Calculated properties

Hf5Fe4Pd (P4/mmm), (101)-oriented surface, 9.1 Å thick film; HSE06; WF: 3.87 eV
AuO (P21/c), (110) surface, 10.9 Å film; PBEsol; WF: 6.34 eV
CaPdCuZn (R3m), (11-20)-oriented surface, 4.3 Å thick film; HSE06 (remark: doubtful); WF: 3.85 eV
Sc3As2S (Immm), (001)-oriented surface, 11.3 Å thick film; r²SCAN+rVV10; WF: 4.13 eV
VSnSe4, S_Se defect (next to 2 Sn and 1 V) in a sheet, doped with 4.17% sulfur; HSE06 (remark: doubtful: this k-mesh is coarse for a metal); WF: 6.10 eV
MoCu (P4/mmm), (110)-oriented surface, 9.1 Å thick film; HSE06; WF: 4.08 eV
Sc4ZrN5 (Immm), (010) surface, 8.9 Å film; PBEsol (remark: doubtful); WF: 2.65 eV
MnRh2Ga (Fm-3m), (110)-oriented surface, 8.4 Å thick film; HISS; WF: 4.49 eV